Simulation summary

[MACE-MPA-0 (machine-learned potential)] CdPb6STe6 (space group R3m, #160), (0001) plane strained biaxially by -0.75%: volume = 32.9 Å³/atom
[DFT-PBEsol] BiBaRb (space group P4/nmm, #129): volume = 51.6 Å³/atom
[rVV10] Sn2As2Te5 (space group P-3m1, #164), (0001) plane strained biaxially by +2%: volume = 31.9 Å³/atom
[DFT (r2SCAN)] PtVTi2 (space group P4/mmm, #123): volume = 15.1 Å³/atom
[SevenNet-l3i5 (machine-learned potential)] Zn4CuY (space group R3m, #160): volume = 16.7 Å³/atom
[AM05] Cs2KRbAgAuP2 (space group P1): volume = 32.1 Å³/atom
[r2SCAN+rVV10] Be4Li2NaKP4 (space group C2/m, #12): volume = 16.3 Å³/atom
[SG4] CdCu2GeS2Se2 (space group Fmm2, #42): volume = 20.9 Å³/atom
[TPSS] In3HfN4 (space group Pm-3m, #221), (110) plane strained biaxially by +1.6%: volume = 13.1 Å³/atom
[TM] SnAlNaO4 (space group I-4, #82): volume = 15.2 Å³/atom
[rMS-RPBEl] Pd3K2Se4 (space group Fmmm, #69): volume = 28.7 Å³/atom
[PET-OMat-S (machine-learned potential)] SrZr2Pt2 (space group I4/mmm): volume = 24.2 Å³/atom